Crystal, Space group, Theory, Calculated Eg [eV]
Ga4AlB3N8, Pmm2, r2SCAN0, 5.18